Simulation summary

amorphous SiO2 with 4.1 OH per nm², C atom (in C16H41HfN4; bonded to 2 H, N and C; C-N 1.49 Å, C-C 1.51 Å; one of 3 alike) of reacted Hf(NEt2)4 (turned into C16H41HfN4 (with H from the slab, on O)), coverage 0.34 per nm²; HSE06 ΔSCF on r²SCAN+rVV10 geometries (remark: not checked against measurements; one small patch, and a learned potential made the glass; the surface is metastable, as it has a lower form; other products may be lower); core-level C 1s binding-energy shift (relative to C bonded to 2 H, N and C in gaseous Hf(NEt2)4, a mean over 8 such atoms) 0.84 eV
bare (-111) surface of monoclinic HfO2, C atom (bonded to 3 H and N; one of 2 alike) of intact adsorbed HNMe2, θ = 0.76 nm⁻²; HSE06 ΔSCF on r²SCAN+rVV10 geometries (remark: not checked against measurements); C 1s CLS referenced to C bonded to 3 H and N in free HNMe2 molecule -0.06 eV